{"formula": "ScYO3", "sg": "R-3c, #167", "xc": "DFT-r2SCAN", "average electron effective mass [m_0]": 0.72}
{"formula": "GaInSc2O6", "sg": "P-3m1, #164", "case": "uniaxially strained by +1.5% along [11-20]", "xc": "DFT-PBEsol", "average electron effective mass [m_0]": 0.27}